[ωB97X] C12H4I4Se2S4 [P-1]: calculated direct gap Eg,dir = 3.523 eV
[GW (G₀W₀@r2SCAN)] InGa7Te3Se5 [P3m1], +1.5% biaxial strain in the (0001) plane: calculated direct gap Eg,dir = 1.090 eV
[rVV10] C6H14F2N2O10Sn2 [P-1]: calculated direct gap Eg,dir = 2.964 eV
[DD-r2SCANH+SOC] Cs2KHS2O8 [C2/m]: calculated direct gap Eg,dir = 9.967 eV
[HSE06+D3(BJ)] Na2H11PO8 [Pmn21], +3% uniaxial strain along [100], other dimensions held: calculated direct gap Eg,dir = 7.071 eV
[HSE06+D3(BJ)] C6H14P4O4Te2 [P-1], -2.4% biaxial strain in the (001) plane: calculated direct gap Eg,dir = 1.156 eV, harmonic average of the effective mass of holes over crystal directions = 1.441 m0
[PBEsol] Si2GeC3 [Cm], +0.8% biaxial strain in the (100) plane: calculated direct gap Eg,dir = 1.556 eV
[HSE06] Ga5ScN6 [Pmm2], on the lattice of Ga5AlN6: calculated direct gap Eg,dir = 3.594 eV